Simulation summary

AM05 run on Mg2Si2SbPAs2 in C2 finished: theoretical band gap = 0.93 eV
HSE06 run on AlPtMn in P6_3/mmc finished: theoretical band gap = 0.00 eV
PBE0-1/3 run on Cd4SSe2Te in P-4m2, +0.5% uniaxial strain along [001] finished: theoretical band gap = 2.58 eV
QSGW run on HgZnRb2F6 in Fm-3m finished: theoretical band gap = 6.66 eV